Compound	Symmetry	System	Theory	Remark	E_vac − E_F [eV]
WCo (101̄0)	P6₃/mmc	8.3-Å-thick slab	r²SCAN	-	4.84
Ti₃TaMn₂	-	slab model of the (101) surface, slab thickness of about 11 Å, indexed in the ordered cell, Mn atoms nearest the surface replaced with Re	GGA-PBEsol	-	4.10
YScGa	Pnma	(100) surface, 7.6 Å film	LDA	-	3.99
In₂Sb₄Se₄Te₅	-	Ge dopant on a Sb site (site 2 of 4) in a sheet, 1 out of 8	BEEF-vdW	doubtful: the cells may differ in a second way, such as a distortion that only some of them made, so their differences needn't come from the stated change	5.29